Calculated properties

PbB2GeO6 (R-3) / GGA-PBE / lowest zone-centre optic mode frequency (negative when imaginary): 89.71 cm^-1
Al2GaB2N5 (R3m) / GGA-PBEsol / lowest zone-centre optic mode frequency (negative when imaginary): 112.1 cm^-1 / average ε∞: 5.068 / static refractive index n(0) averaged over directions: 2.251 / Δn (ne − no): -0.018
MoTe2, sheet, +1.6% uniaxial strain in its plane, at right angles to a shortest lattice vector, other dimensions held / Stillinger-Weber (force field) / lowest zone-centre optic mode frequency (negative when imaginary): 116.8 cm^-1
B5NP2As2 (R3m) / PET-MAD-S 1.6 (machine-learned potential) / lowest zone-centre optic mode frequency (negative when imaginary): 117.6 cm^-1
L12 Fe3Ga (Pm-3m), -0.8% uniaxial strain along [001] / PET-OMat-S (machine-learned potential) / lowest zone-centre optic mode frequency (negative when imaginary): 180.0 cm^-1
Hg5Se4Te (I-4m2) / Stillinger-Weber (force field) / lowest zone-centre optic mode frequency (negative when imaginary): 33.04 cm^-1
Mo6PtAl (Pm-3) / GGA-PBEsol / lowest zone-centre optic mode frequency (negative when imaginary): 126.2 cm^-1
AlIn3P4 (R3m) / GGA-PBEsol / lowest zone-centre optic mode frequency (negative when imaginary): 43.83 cm^-1
Cd2AsBr (P3m1), -0.5% biaxial strain in the (0001) plane / GGA-PBE / lowest zone-centre optic mode frequency (negative when imaginary): 28.76 cm^-1
alpha-elemental gallium, pressure: 8 GPa / LDA / lowest zone-centre optic mode frequency (negative when imaginary): 85.31 cm^-1
HgCdSTe (P3m1), +2% biaxial (0001) strain at constant perpendicular cell length / GGA-PBEsol / lowest zone-centre optic mode frequency (negative when imaginary): 24.61 cm^-1
VTaN2 (P-6m2), ε_biax = +2% in the (0001) plane / r²SCAN / lowest zone-centre optic mode frequency (negative when imaginary): 211.1 cm^-1
AlInScN3 (C2/m) / SevenNet-l3i5 (machine-learned potential) / lowest zone-centre optic mode frequency (negative when imaginary): -183.4 cm^-1
Sn3SSeTe (P3m1) / SevenNet-l3i5 (machine-learned potential) / lowest zone-centre optic mode frequency (negative when imaginary): 43.57 cm^-1
Cd4MgSe5 (I-4m2) / PBEsol+D3(BJ) / lowest zone-centre optic mode frequency (negative when imaginary): 31.83 cm^-1
TaP (I41md), -2.4% uniaxial strain along [100], other dimensions held / PET-OMAD-S (machine-learned potential) / lowest zone-centre optic mode frequency (negative when imaginary): 137.4 cm^-1
Sc4CN3 (Pm-3m) / PET-OMat-S (machine-learned potential) / lowest zone-centre optic mode frequency (negative when imaginary): 235.2 cm^-1
P (Cmce), +1.6% biaxial strain in the (010) plane / PBE+D3(BJ) / lowest zone-centre optic mode frequency (negative when imaginary): 98.97 cm^-1
Bi2AlGa (P3m1) / PET-OMAD-S (machine-learned potential) / lowest zone-centre optic mode frequency (negative when imaginary): 27.36 cm^-1
wurtzite aluminium nitride (P6_3mc), ε_biax = +0.8% in the (11-20) plane / PBE+D3 / lowest zone-centre optic mode frequency (negative when imaginary): 235.7 cm^-1
HfSSe (P3m1), ε_biax = -3.6% in the (0001) plane / MACE-MPA-0+D3(BJ) (machine-learned potential) / lowest zone-centre optic mode frequency (negative when imaginary): 136.4 cm^-1
PbTiNi4O8 (F-43m), with the lattice vectors of Ni4TiGeO8 / MACE-MPA-0 (machine-learned potential) / lowest zone-centre optic mode frequency (negative when imaginary): 124.9 cm^-1
TiMoCSi (R3m) / PET-MAD-S 1.6 (machine-learned potential) / lowest zone-centre optic mode frequency (negative when imaginary): 185.6 cm^-1
In3Ga3Al2Sb8 (P3m1) / PET-OMat-S (machine-learned potential) / lowest zone-centre optic mode frequency (negative when imaginary): 19.54 cm^-1